Calculated properties

| Formula | Space group | System | Method | Remark | Result |
|---|---|---|---|---|---|
| the reaction Ru(EtCp)2(g) + 5 H2(g) → Ru(s) + 7 C2H4(g) | - | - | ωB97M(2) with measured sublimation enthalpies | the same calculation in ωB97M-V missed its lab check | reaction enthalpy at 298 K 3.26 eV |
| polar orthorhombic Hf0.5Zr0.5O2 (space group Pca2₁) | - | (001) film at -2% biaxial strain, one quasi-random Hf16Zr16O64 cell | r²SCAN+rVV10 | - | density 8.499 g/cc; effective IR-active phonon frequency 329 cm⁻¹ |
| ZnInGaO4 | R3m | As on Ga's site, ordered model, charge +2, no free-carrier scattering, 1e20 defects/cm³, averaged over directions | HSE06 (partly with r²SCAN force constants) + T-matrix and Boltzmann transport | the same calculation in r2SCAN missed its lab check on dopants that give free carriers; the defect's scattering is probably a little low; the real, disordered material conducts heat much less well; probably a little high, from the phonon mesh | lattice thermal conductivity reduction at 300 K 11 %; thermal resistivity increment ΔW (300 K) 4.7 m K/kW |
| wurtzite-structure GaN containing 4.17 at.% lithium and 8.33 at.% hafnium relative to total cations | - | stress-free, one quasi-random Ga42Hf4Li2N48 cell, single domain | r²SCAN | not checked against measurements | 33 component of the piezoelectric stress tensor e 0.95 C/m2; 31 component of the piezoelectric stress tensor e -0.42 C/m2; 15 component of the piezoelectric stress tensor e -0.26 C/m2; effective piezoelectric stress coefficient e31,f of a clamped film -0.71 C/m2 |
| alpha-Al2O3 | R-3c | interstitial S, in the lowest form on its migration path | GGA-PBEsol | a rival form or path lies close; not checked against measurements | minimum principal component of the elastic dipole tensor, charge state +2, Fermi level at the valence band maximum (positive for expansion) 24.5 eV; middle principal elastic dipole moment at charge +2, Fermi level at VBM (sign convention: positive expands the crystal) 24.5 eV; highest principal component of the elastic dipole tensor, P_max (charge state +2, Fermi level at the valence band maximum, positive for expansion of the host) 39.4 eV |
| Si-site-doped SiGe (F-43m) with 8.7×10²⁰ B atoms per cm³ (3.7% of that sublattice) | - | ordered alloy, periodic array of neutral dopants, at the undoped r2SCAN lattice, no spin-orbit coupling | TASK on r²SCAN geometries | the same calculation in HSE06 missed its lab check | computed ΔEg (undoped host, same hole density, jellium background) 0.021 eV; hole effective mass from the plasma frequency (undoped host in jellium, same p) 0.302 m_0; unscreened intraband plasma energy ħω_p of the undoped host cell charged with an equal number of holes in jellium 1.99 eV |
| amorphous InGaZnO_x (In/Ga/Zn molar ratio 1/2/1) | - | Ga atom (bonded to 4 O; 3.89 Å from the defect) at an O vacancy (charge 0; the missing O was bonded to 2 Ga and 1 Zn; nearest metals Zn at 1.6 Å, Ga at 1.6 Å, Ga at 1.6 Å, Ga at 3.1 Å and Ga at 3.3 Å) | r²SCAN | such values missed their lab check; a learned potential made the glass; the sign means little, as η is near 1 | NQCC C_Q for Ga-71 12.3 MHz; asymmetry parameter η of the electric field gradient tensor 0.97 |
| gaseous BiH2(SiMe3) | - | - | PBE0-D3(BJ) | - | Bi-L bond length (L bound through H) 1.788 Å; Bi-L bond length (L bound through Si) 2.669 Å; IAO net atomic charge on the central bismuth atom 0.11 e; QTAIM charge on the central Bi 0.44 e |
| isolated neutral Cu–Pt diatomic system | - | lowest electronic state found, relative to the separate atoms | scalar-relativistic PBE0 | not checked against measurements | E_int at R = 0.8 Å 445.6 eV; E_int at R = 0.9 Å 266.1 eV |
| monoclinic (P21/c) ZrO2 with Ce on 12.5% of the cation sites, with the dopants filling adjacent cation planes in turn, normal to the polar phase's c axis | - | stress-free, Zr28Ce4O64 cell | r²SCAN+rVV10 | not checked against measurements | energy relative to the polar orthorhombic Pca2_1 phase -7.5 meV per formula unit |
| bare RuAl(110) surface | - | surface Al atom (bonded to 6 Ru and 3 Al, and to N and C of the adsorbate; 0.3 Å below the adsorbate-free surface's top heavy atom) beside intact adsorbed pyridine, coverage 1.00 per nm² | RPBE ΔSCF on r²SCAN+rVV10 geometries | its lab check passed, but had no case like this; its calibration, in a metal, may not carry over | Al 2p3/2 core-level binding energy relative to EF (calibrated against one experimental peak) 72.21 eV |
| free-standing monolayer GaSe | - | - | rev-vdW-DF2 | such values missed their lab check | absolute VBM energy (vacuum level = 0) -6.02 eV |
| amorphous Si2N2O (1.7 NH2/nm², 3.4 OH/nm², 3.4 NH/nm²) | - | reaction SiCl4 → SiCl3* + Cl*, 1.18 nm² cell, gas at 10 Pa | transition-state theory on HSE06-D3(BJ)//r²SCAN+rVV10 | r2SCAN+rVV10 missed its lab check on sticking probabilities; its edge-sharing tetrahedra may be unusually reactive; one patch of a glass that a learned potential made; the slab has a lower form; with estimated vibrations | base-10 logarithm of the unimolecular rate constant from the adsorbed state in s⁻¹ at 250 °C 5.1 |
| Si | - | complex of substitutional Al and the vacancy, charge 0, spin 1/2, about C2h symmetry, nucleus: Al with 6 Si at 2.75 to 2.80 Å, part of the defect, 2.75 Å from the atom with the most spin | HSE | sensitive to the k-mesh; the isotropic part lacks core polarization | a_iso(²⁷Al) -81.4 MHz; b(²⁷Al) = (A∥ − A_iso)/2 -1.15 MHz |
| gas-phase ion-pair formation e⁻ + Ti(SiH3)(OMe)3 → Ti(OMe)3⁺ + SiH3⁻ + e⁻ | - | - | ωB97M-V//ωB97X-D3(BJ) | not checked against measurements | thermochemical threshold at 0 K 7.29 eV |
| amorphous form of In2O3 | - | O atom (bonded to 3 In; to 4 In without the defect; 2.82 Å from the defect) at an O vacancy holding one H (charge +1; as H on metal; the missing O was bonded to 3 In; nearest metals In at 2.0 Å, In at 2.2 Å, In at 2.5 Å, In at 3.2 Å and In at 3.7 Å) | r²SCAN | such values missed their lab check; a learned potential made the glass | electric quadrupole coupling constant C_Q of the O-17 nucleus 4.80 MHz; asymmetry parameter η of the electric field gradient tensor 0.32 |
| B2 AlNi | - | Ni-site Mg | GGA-PBEsol | not checked against measurements | ΔE^f (hydrostatic, ΔV/V0 = -1.5%) 151 meV; ΔE^f (hydrostatic, ΔV/V0 = +1.5%) -149 meV; strain-induced change in formation energy, (001) biaxial strain of -2% 135 meV; strain-induced change in formation energy, (001) biaxial strain of +2% -145 meV; strain-induced shift in formation energy, uniaxial stress along [100], ε = -1% 20 meV; strain-induced shift in formation energy, uniaxial stress along [100], ε = +1% -22 meV |
| half-monolayer (2×1)-O structure on Mo(110), with O in threefold-coordinated hollows, after adsorbing F at an areal density of 10.7 × 10¹⁴ cm⁻² | - | removal of one surface atom as MoO2F2(g), 1.12 nm² cell | RPBE//r²SCAN+rVV10 | not checked against measurements; a rebuilt layer, which a real surface needn't reach; an upper bound | removal energy at the easiest site found, with any ligands taken from the surface -0.58 eV |
| HfO2/SiO2 on a (110)-oriented silicon substrate | - | O atom (bonded to 2 Si at 1.59 Å with an angle of 146°; 1.9 Å into the amorphous SiO2 from the SiO2/HfO2 interface nearest the channel's upper face) in a stack | PBEsol ΔSCF on HSE06 geometries | atoms' shifts narrowly missed their lab check; one small model of the interface | O 1s core-level shift (CLS) from the average BE inside the amorphous SiO2 covering the channel's upper face 0.32 eV; initial-state contribution to the O 1s core-level shift relative to the mean line position inside the amorphous SiO2 on the upper face of the channel 0.14 eV; screening contribution to the O 1s binding-energy shift, referenced to the average inside the amorphous SiO2 on top of the channel 0.18 eV |
| Al_4 cluster on a 1T-PtSe2 monolayer | - | lowest form found, unreacted with the surface | GGA-PBEsol | the same calculation in r2SCAN+rVV10 missed its lab check; rests on an intact structure that is metastable against reacting with the surface; the flat form isn't level | energy gain per atom on clustering of isolated adatoms (positive if clustering is favourable) 0.40 eV; ΔE for detaching one adatom to infinite separation on the surface 0.88 eV; energy per atom above the bulk-metal reference 1.16 eV; binding energy per atom relative to free atoms (positive = bound) 2.65 eV; splitting energy into 2-atom + 2-atom adsorbed clusters 1.27 eV |
| amorphous SiO2 with 4.1 OH per nm² | - | reaction Ru(chd)(CO)3 → Ru(chd)(CO)2* + CO (Ru(chd)(CO)3 = tricarbonyl(1,3-cyclohexadiene)ruthenium) at a full inhibitor layer of (dimethylamino)trimethylsilane (bound by SiMe3(NMe2) + H* → SiC3H9* + C2H7N; 2.8 per nm²), less one molecule per cell,, 1.45 nm² cell | HSE06-D3(BJ)//r²SCAN+rVV10 | not checked against measurements; one patch of a glass that a learned potential made; the slab has a lower form | transition-state energy relative to the separated reactants 0.98 eV; surface reaction barrier starting from the adsorbed state 1.71 eV; TS energy on the inhibited surface relative to that on the uninhibited surface, each at its best site 0.18 eV |
| the reaction RhH(PF3)4(g) + 9/4 O2(g) → Rh(s) + 4 POF3(g) + 1/2 H2O(g) | - | - | optB88-vdW//rev-vdW-DF2 | this method missed its lab check, putting depositions too far uphill | reaction energy (electronic) -10.40 eV; ΔrG at 200 °C, pi = 1 bar for every gas -10.94 eV; ΔrG at 300 °C, pi = 1 bar for every gas -11.07 eV; ΔrG at 400 °C, pi = 1 bar for every gas -11.18 eV |
| monoclinic Pt2SrAs2 | P21/c | r2SCAN structure, axes b < c < a | r²SCAN + SOC | - | average Fermi velocity 3.28 ×10⁵ m/s |
| step in which adsorbed WCl5 and adsorbed Zn react to give adsorbed WCl4 and adsorbed ZnCl on W(110) | - | - | harmonic transition-state theory on rev-vdW-DF2 | this method missed its lab check on barriers; only an estimate, as no saddle converged | base-10 logarithm of the per-site forward rate constant in s⁻¹ at 200 °C and unit coverages 11.9; base-10 logarithm of the per-site forward rate constant in s⁻¹ at 300 °C and unit coverages 12.0; base-10 logarithm of the per-site forward rate constant in s⁻¹ at 400 °C and unit coverages 12.0; log10 of the reverse rate constant in s⁻¹ at 300 °C, per site at unit coverages 8.7 |
| Ca/O co-substituted wurtzite Al0.67Sc0.33N (2.08% of cation sites Ca, 2.08% of anion sites O) | - | stress-free, one quasi-random Al31Sc16CaN47O cell, single domain | r²SCAN+rVV10 | this method missed its lab check | d33 27.1 pm/V; d31 -9.7 pm/V; d15 -2.5 pm/V; effective piezoelectric coefficient d33,f of a clamped film along c 13.83 pm/V |
| the gas-phase reaction Hf(NMe2)3(NEt2) → Hf(NMe2)2(NEt2) + NMe2 | - | - | PBE0-D3(BJ) | - | Hf-N bond distance to the departing ligand in the reactant complex 2.043 Å; Σ(Wiberg-Mayer bond orders) to the leaving ligand 0.93; relaxed bond stiffness (inverse compliance) of the bond being cleaved 288 N/m; q_Bader(leaving ligand) in the reactant -0.62 e; electronic dissociation energy to unrelaxed fragments 401 kJ mol⁻¹ |
| OH-terminated a-MoO3 (4.1 OH/nm²) as a model for molybdenum native oxide | - | reaction O-H* + Hf(NMe2)4 → O-Hf(NMe2)3* + HNMe2 (Hf(NMe2)4 = tetrakis(dimethylamido)hafnium) at a full inhibitor layer of (dimethylamino)trimethylsilane (bound by SiMe3(NMe2) + H* → SiC3H9* + C2H7N; 2.7 per nm²), 1.46 nm² cell, gas at 10 Pa | transition-state theory on r²SCAN+rVV10 | not checked against measurements; a surface atom is drawn up, over an unknown barrier; may be too low, as electrons probably enter the slab's coarsely sampled conduction band; one patch of a glass that a learned potential made; with estimated vibrations | activation energy from the local Arrhenius slope for gaseous product desorption at 250 °C 0.71 eV; log10 of the attempt frequency for desorption of the volatile product in s⁻¹ at 250 °C 18.8; log10 k_des (k_des in s⁻¹) for the gaseous product at 250 °C 11.9 |
| gaseous CoCl2(tmeda) | - | name: dichloro(tetramethylethylenediamine)cobalt | ωB97M-V//ωB97X-D3(BJ) | - | energy change of the cation on relaxation from the neutral geometry -0.32 eV; E(anion, optimized) − E(anion, neutral geometry) -0.22 eV |
| GaAs | - | As-site S, charge +1, no free-carrier scattering, 1e20 defects/cm³, 300 K, relaxation-time approximation | r²SCAN + T-matrix and Boltzmann transport | this method missed its lab check on dopants that give free carriers; the defect's scattering is probably a little low | frequency below which phonons contribute 50% of κL 1.7 THz; cutoff phonon mean free path for 50% accumulation of κ_lat 200 nm |
| Si3N4 | P63/m | β-Si3N4-type structure, in compression along [2-1-10], other stresses relaxed | GGA-PBEsol | - | compressive Cauchy stress at a compressive strain of 12% 29.1 GPa; compressive Cauchy stress at a compressive strain of 13% 28.4 GPa; compressive Cauchy stress at a compressive strain of 14% 30.2 GPa |
| MgO | - | vacant Mg site, charge -2 | r²SCAN | such values missed their lab check, which had only other elements; the frozen core may make Mg's shifts 10 to 20% too large | ΔEB(Mg 2p) relative to the perfect crystal (initial state, mean of 10 atoms 2.9 Å from the defect centre) -0.83 eV; ΔEB(Mg 2p) relative to the perfect crystal (initial state, mean of 2 atoms 4.2 Å from the defect centre) -0.93 eV |
| near-interface dangling-bond defect on a Si atom bonded to three other Si atoms, in Hf0.5Zr0.5O2/SiO2 on (001) silicon | - | 0.6 Å into the Si from interface 1, the upper (001) face of Si against SiO2 | r²SCAN | one site in one model; the same calculation in HSE06 failed its lab check | effective Hubbard correlation energy U of the defect at charge 0 0.72 eV |